DFT results

Q: What does transition-state theory on ωB97M-V//r2SCAN+rVV10 give for the reaction O-H* + Y(MeCp)3 → O-Y(MeCp)2* + MeCpH (Y(MeCp)3 = tris(methylcyclopentadienyl)yttrium) at a full inhibitor layer of aniline (bound by aniline + OH* → C6H6N* + H2O; 4.2 per nm²), less one molecule per cell, on amorphous HfO2 with 6.7 OH per 100 Å² of surface (in-plane cell area 1.19 nm², pressure of the gas 10 Pa) (remark: not checked against measurements; a surface atom is drawn up, over an unknown barrier; an unconfirmed saddle; one patch of a glass that a learned potential made; with estimated vibrations)?
A: The log10 of the site-normalised net rate (s⁻¹) at 150 °C, parallel reactions not considered is -19.4, the log10 of the site-normalised net rate (s⁻¹) at 250 °C, parallel reactions not considered is -16.3 and the log10 of the site-normalised net rate (s⁻¹) at 350 °C, parallel reactions not considered is -14.2.